DFT results

formula  symmetry  case  method  remark  E_f [eV atom⁻¹]
SnInCu2Ag2Sc2  P-4m2, No. 115  -  vdW-DF3-opt1  -  -0.34
Sn3Ni3Au  Cm, No. 8  -  PBEsol  -  -0.21
GaBiSe2  R-3m  -  MACE-MPA-0 (machine-learned potential)  -  -0.33
In4PtIrBa2  Amm2, No. 38  -  PBEsol  -  -0.54
Al4CuCo2Ir  R-3m, No. 166  -  PET-OMat-S (machine-learned potential)  -  -0.57
Al3CoPt2  P4/mmm, No. 123  -  LAK  doubtful: it includes the strain energy of another functional's geometry  -0.75
TiSc4Se3  Cmmm, No. 65  -  LDA  not the ground state; doubtful: it includes the strain energy of another functional's geometry  -0.98
Ni12Hf2Si7  P-3, No. 147  -  LDA  doubtful: it includes the strain energy of another functional's geometry  -0.71
PdMoTiZr  P4mm, No. 99  -  r2SCAN  -  -0.41
La4Ni3PtO10  P-1  -  PBEsol  doubtful  -2.22
PdCr3  Pm-3n, No. 223  -  RPA@PBEsol  doubtful: it includes the strain energy of another functional's geometry  0.16
SnMg3Se4  I-42m, No. 121  -  PET-OMat-S (machine-learned potential)  -  -0.96
Al4In2Sb3As3  P3m1, No. 156  -  PET-OMat-S (machine-learned potential)  -  -0.20
perovskite MgKF3  Pm-3m, No. 221  -  AM05  -  -3.19
Ni2Cu2LiLa  P-3m1, No. 164  -  HSE06  doubtful: it includes the strain energy of another functional's geometry  -0.07
Os2B3  P63/mmc  -  PBEsol  -  -0.27
Co4WNb5  P4/mmm, No. 123  -  HSE06  -  0.31
V2NbZrGe2  P4mm, No. 99  -  PBEsol  -  -0.62
HAlTeO5  C2/c, No. 15  -  r2SCAN  -  -1.66
ordered Ag4Al1.5Ga1.5  Pm, No. 6  ordered Pm structure with 58% unlike-atom pairs  BLYP  doubtful: it includes the strain energy of another functional's geometry  0.07
ordered AuAl0.5Ga0.5O2  R-3m, No. 166  -  rev-vdW-DF2  doubtful: it includes the strain energy of another functional's geometry  -1.69
Pd8Ru  I4/mmm, No. 139  -  PET-OMat-S (machine-learned potential)  -  0.05
Ga2In3NAs4  Cm, No. 8  -  PBEsol  -  -0.16
InAuSc  P-62m, No. 189  -  PBEsol  -  -0.71